DFT results

bare Ru(0001) surface, reaction Ru(chd)(CO)3 → Ru(chd)(CO)2* + CO* (Ru(chd)(CO)3 = tricarbonyl(1,3-cyclohexadiene)ruthenium), 1.01 nm² cell | r²SCAN+rVV10 | Bader charge of the reacting C atom at the transition state 0.70 e